A Ga atom (bonded to 5 O; 3.15 Å from the defect) at an O vacancy holding two H (charge 0; as two H on metals; the missing O was bonded to 1 In and 3 Ga; nearest metals Ga at 2.1 Å, Ga at 2.1 Å, In at 2.3 Å, Ga at 2.8 Å and In at 3.5 Å) in amorphous indium-gallium oxide (1:5 In:Ga) was studied in LAK on r²SCAN geometries (remark: such values missed their lab check; a learned potential made the glass), where its ⁷¹Ga QCC (C_Q) equals 11.3 MHz.